[GGA-PBEsol] tungsten digermanide(001) surface (Pnma, #62), film thickness 4.3 Å: surface energy σ = 1.96 J m⁻²
[r²SCAN] Ti5Ru6As (Immm), (001) surface, 19.3 Å film: surface energy σ = 2.84 J m⁻²
[MACE-MPA-0 (machine-learned potential)] LaCuO3 (Ama2), (010) surface, 19.0 Å film: surface energy σ = 0.95 J m⁻²
[SOGGA] W2Mo9 (C2/m), (100) surface, 9.6 Å film (remark: doubtful: it includes the strain energy of another functional's geometry): surface energy σ = 3.62 J m⁻²
[HSEsol] Au2Al (Pnma), (001) surface, 17.7 Å film (remark: doubtful: it includes the strain energy of another functional's geometry): surface energy σ = 1.51 J m⁻²
[r²SCAN] WRh3 (Pmmn), (100) surface, 4.3 Å film: surface energy σ = 2.55 J m⁻²
[r²SCAN] cadmium(II) telluride(100) surface (Pmmn, #59), film thickness 11.5 Å: surface energy σ = 0.24 J m⁻²
[GGA-PBEsol] Zr2CoNi intermetallic (P2_1/m, #11), (010) face, film thickness 8.0 Å: surface energy σ = 2.13 J m⁻²